Calculated properties

rhombohedral Y₂C (0001) deposited on trigonal TiSe₂ (0001); r²SCAN+rVV10; work of separation W_sep: 3.16 J/m^2; shortest interatomic distance across the interface: 2.95 angstrom; work function of Y₂C minus that of TiSe₂: -1.42 eV
tetragonal V₃B₂ (100) deposited on tetragonal GeO₂ (100), coincidence cell 2; r²SCAN+rVV10 (remark: this method failed a lab check: work of separation); work of separation W_sep: 3.60 J/m^2
cubic TiW (110) [bcc (110)] deposited on cubic ZnSe (110); r²SCAN+rVV10 (remark: this method failed a lab check: work of separation); work of separation W_sep: 2.17 J/m^2
orthorhombic YF₃ (010) deposited on cubic La₂Zr₂O₇ (110); r²SCAN+rVV10; work of separation W_sep: 0.742 J/m^2; shortest interatomic distance across the interface: 2.19 angstrom; interface dipole (ID): 0.998 eV
cubic SrF₂ (111) deposited on hexagonal MoS₂ (0001); r²SCAN+rVV10; work of separation W_sep: 0.270 J/m^2; shortest interatomic distance across the interface: 2.92 angstrom; interface dipole (ID): -0.0652 eV
hexagonal Y₅Si₃ (0001) deposited on tetragonal V₃B₂ (110); r²SCAN+rVV10; work of separation W_sep: 3.45 J/m^2; shortest interatomic distance across the interface: 2.42 angstrom; work function of Y₅Si₃ minus that of V₃B₂: -1.33 eV
cubic ZnTe (111)B deposited on cubic Mg₂Ge (111), coincidence cell 3; r²SCAN+rVV10; work of separation W_sep: 1.00 J/m^2; shortest interatomic distance across the interface: 2.38 angstrom; interface dipole (ID): 1.32 eV
hexagonal TaB₂ (101̄1) deposited on cubic MgO (100); r²SCAN+rVV10 (remark: this method failed a lab check: work of separation); work of separation W_sep: 0.964 J/m^2
tetragonal RuO₂ (100) deposited on orthorhombic Cu₃Al (100); r²SCAN+rVV10; work of separation W_sep: 2.54 J/m^2; shortest interatomic distance across the interface: 1.77 angstrom; work function of RuO₂ minus that of Cu₃Al: 0.896 eV
Cmce Ga(111) on Fm-3m MgO(100); r²SCAN+rVV10 (remark: this method failed a lab check: work of separation); work of separation W_sep: 0.630 J/m^2
tetragonal ZnF₂ (100) deposited on cubic HgF₂ (110); r²SCAN+rVV10; work of separation W_sep: 0.667 J/m^2; shortest interatomic distance across the interface: 2.01 angstrom; interface dipole (ID): 1.72 eV
cubic SrO (100) deposited on tetragonal Ba₄As₂O (001), coincidence cell 2; r²SCAN+rVV10; work of separation W_sep: 0.517 J/m^2; shortest interatomic distance across the interface: 2.64 angstrom; interface dipole (ID): -0.758 eV